interstitial Ni in amorphous Nb2O5 (defect charge +2, E_F at mid-gap, mean over cells (lowest-energy site in each)) was studied in r2SCAN+rVV10 on r2SCAN geometries (remark: not checked against measurements; a learned potential made the glass), where its solution energy (against bulk Ni) equals -1.58 eV and its solution energy (against a free Ni atom) equals -6.42 eV.
Within r²SCAN, Hf0.5Zr0.5O2 + 3.12 at.% Sr (cation basis), orthorhombic Pbca, antipolar, with 1.56% of O sites empty to balance the dopant charge (+1% biaxial strain relative to the polar phase's (111) plane, lowest-energy orientation for this phase, one Zr16Hf15SrO63 SQS cell) (remark: not checked against measurements) is found to have an energy relative to the polar Pca21 film of -8.2 meV per formula unit.
Within PBE0-D4//rev-vdW-DF2, solid C16H41N3Si3 (SMILES CC(C)N=C(N(C(C)C)[Si](C)(C)C)N([Si](C)(C)C)[Si](C)(C)C) (crystalline molecular solid, P-1 symmetry, primitive-cell Z = 2) (remark: the same calculation in rev-vdW-DF2 missed its lab check on differences between like compounds; melting and decomposition are ignored) is found to have a log10 of the vapor pressure in Pa (25 °C) of 0.1, a log10 of the vapor pressure in Pa (100 °C) of 3.4, a log10 of the vapor pressure in Pa (150 °C) of 4.9, a log10 of the vapor pressure in Pa (200 °C) of 6.1 and a sublimation temperature at a vapor pressure of 1 Torr of 340 K.
Within r²SCAN, a Zn atom (bonded to 4 O; to 3 O without the defect; 2.57 Å from the defect) at interstitial H (charge -1; as a hydroxyl; nearest metals Zn at 2.4 Å, Zn at 2.6 Å, Zn at 2.6 Å, Zn at 2.6 Å and Zn at 2.7 Å) in Ga-Zn-O in the amorphous phase (Ga:Zn at. ratio 1:2) (remark: such values missed their lab check; a learned potential made the glass; metals trap two of the electrons, and in HSE06 such forms are almost never as stable as charge +1; includes a lasting rearrangement of the glass) is found to have a quadrupole coupling C_Q of ⁶⁷Zn of -29.1 MHz and a field-gradient asymmetry η of 0.70.
Within r²SCAN, an O vacancy defect (Vac_O) in rhombohedral LaAlO3 (net spin moment: 1 μB for charge +1, 0 μB for charge 0) (remark: such energies were too low in their lab check) is found to have a vertical emission energy if radiative (electron capture at charge +1) of 0.29 eV, a vertical photoionization energy (electron release from charge 0) of 2.21 eV, a vertical emission energy if radiative (hole capture at charge 0) of 2.18 eV and a vertical photoionization energy (hole release from charge +1) of 4.10 eV.
Within HSE06 on r2SCAN geometries, a Ga atom (bonded to 5 O; 3.01 Å from the defect) at an O vacancy (charge +2; the missing O was bonded to 3 Ga and 1 Zn; nearest metals Ga at 2.1 Å, Ga at 2.3 Å, Ga at 2.3 Å, Zn at 2.4 Å and Ga at 3.0 Å) in amorphous In-Ga-Zn oxide (In:Ga:Zn = 1:3:2) (remark: such values missed their lab check; a learned potential made the glass) is found to have a quadrupole coupling C_Q of ⁷¹Ga of -21.5 MHz.
Within rev-vdW-DF2, CH3C(CH2)(CH3)NH2 adsorbed on Co(0001) (remark: this method missed its lab check) is found to have a formation energy (against CH4(g), NH3(g) and H2(g)) of 2.11 eV.
Substitutional Co on the B site (Co_B) in c-BN (charge 0, spin 1, about Cs symmetry, nucleus: B with 4 N at 1.53 to 1.58 Å, 2.6 Å from the atom with the most spin, mean of 2 alike) was studied in r2SCAN on HSE06 geometries (remark: the sign means little, as η is near 1), where its quadrupole coupling eQVzz/h of ¹¹B equals 0.22 MHz.
SiH3I(ads) → SiH2I(ads) + H(ads) on HfSi(210) (Si termination, b < c < a setting) was studied in harmonic transition-state theory on RPBE//rev-vdW-DF2 (remark: the barrier may be far too high, as the path may not begin at the reactant's lowest pose; it probably has a faster way to split), where its log10 of the forward rate constant in s⁻¹ (200 °C) equals 9.2, its log10 of the forward rate constant in s⁻¹ (300 °C) equals 9.9, its log10 of the forward rate constant in s⁻¹ (400 °C) equals 10.5, its log10 of the backward rate constant in s⁻¹ (300 °C, per site at unit coverages) equals 10.1 and its log10 of the reaction probability per collision from the gas (300 °C) equals 0.0.
Within r²SCAN, substitutional Hg on the Ti site (Hg_Ti) in rutile (TiO2) (total magnetization (μB): 0 for q = 0, 1 for q = -1, metastable minimum for q = 0) (remark: one charge is never the lowest (negative U); depends on the cell's size; such values missed their lab check) is found to have a relaxation energy (charge 0, from the geometry of charge -1) of 0.64 eV, a Huang Rhys factor (charge 0, from the geometry of charge -1) of 11, an effective phonon energy (charge 0, along the 0/-1 configuration coordinate) of 47 meV, a relaxation energy (charge -1, from the geometry of charge 0) of 0.83 eV, a Huang Rhys factor (charge -1, from the geometry of charge 0) of 15 and an effective phonon energy (charge -1, along the 0/-1 configuration coordinate) of 47 meV.
Within optB88-vdW//rev-vdW-DF2, the elementary step CH3CH(CH3)OH* → CH3CH(CH2)OH* + H* on the Ru(0001) surface precovered by 1.9 chd nm⁻² (1.59 nm² cell, chd: 1,3-cyclohexadiene) (remark: the same calculation in rev-vdW-DF2 missed its lab check on clean surfaces' barriers) is found to have an activation barrier from the adsorbed reactant of 0.89 eV.
B at a vacancy trap on the Au sublattice of AuAl2 (space group Fm-3m, No. 225) (B with 8 Al neighbors, incl. vacancy formation, μ_B from α-B, μ_Au from elemental Au) was studied in r²SCAN (remark: not checked against measurements), where its solution energy (without zero-point energy) equals 2.02 eV.